Calculated properties

compound	space group	functional	G [GPa]	Young modulus [GPa]
rhombohedral TlGaF$_6$	R$\bar{3}$	r2SCAN+rVV10	27	66
rhombohedral Li$_4$Ta$_3$NbO$_{12}$	R3	DFT (r2SCAN)	86	211
monoclinic MnSi$_2$(P$_2$O$_7$)$_3$	P2$_1$/c	r2SCAN+U	84	186
trigonal LiMn$_2$Si$_2$Te$_6$	P$\bar{3}$1c	DFT (r2SCAN)	19	49